Mg in place of one Si atom 4.6 Å below the Si/Ti-terminated C54-TiSi2(131) surface, axes a < b < c by RPBE on rescaled rev-vdW-DF2 geometries (remark: the same calculation in rev-vdW-DF2 missed its lab check on pure metals) => ΔE_sub (Mg from Mg(s), Si to Si(s)) 1.54 eV
Hf substituting for one Si atom at a depth of 5.1 Å in Si/Ti-terminated Ti₅Si₃(0001) by r2SCAN+rVV10 on rescaled rev-vdW-DF2 geometries (remark: the same calculation in rev-vdW-DF2 missed its lab check on pure metals; the slab may have a lower magnetic state) => ΔE_sub (Hf from Hf(s), Si to Si(s)) 4.08 eV